CaMg2Sb2(0001) on a GaAs(111)B substrate was studied in r²SCAN+rVV10, where its separation work equals 1.18 J m⁻², its minimum interfacial distance equals 2.59 Å and its interfacial dipole equals -1.54 eV.
SiC(110) (F-43m) on a CuGaS2(110) substrate was studied in r²SCAN+rVV10, where its separation work equals 1.59 J m⁻², its minimum interfacial distance equals 1.86 Å and its interfacial dipole equals 0.233 eV.
Within r²SCAN+rVV10, Sr3BiN(110) on an InGaAs2(100) [zincblende (110)] substrate is found to have a separation work of 0.629 J m⁻², a minimum interfacial distance of 3.06 Å and an interfacial dipole of -2.11 eV.
SrMg2Bi2(10-11) on a Xe(111) substrate was studied in r²SCAN+rVV10, where its separation work equals 0.141 J m⁻², its minimum interfacial distance equals 3.61 Å and its interfacial dipole equals 0.276 eV.
Sn(110) on a Mn2Au(001) substrate was studied in r²SCAN+rVV10, where its separation work equals 2.52 J m⁻², its minimum interfacial distance equals 2.81 Å and its V_CPD equals 0.537 eV.
P63mc MoN(10-10) on R-3m NaHoS2(10-14) was studied in r²SCAN+rVV10 (remark: this method failed a lab check: work of separation), where its separation work equals 1.06 J m⁻².
Within r²SCAN+rVV10, NbGe2(10-11) on a TaGe2(10-11) substrate is found to have a separation work of 3.65 J m⁻², a minimum interfacial distance of 2.64 Å and a V_CPD of 0.269 eV.
Al(111) on a CaO2(001) substrate was studied in r²SCAN+rVV10 (remark: this method failed a lab check: work of separation), where its separation work equals 8.25 J m⁻².